## tetragonal CrTa2 (space group I4/mmm), (001) facet, 4.8 Å film
DFT-r2SCAN results
remark: doubtful
work function: 3.7 eV

## rhombohedral NiRuTa2Si2 (space group R3m), (11-20) facet, 6.1 Å film
DFT-PBEsol results
work function: 4.5 eV

## tetragonal AlZnZr2 (space group I4/mmm), (100) facet, 8.6 Å film
r²SCAN+SOC results
work function: 3.8 eV

## InCaF6, (001)-cut slab, about 13 Å thick
DFT (LDA) results
work function: 9.9 eV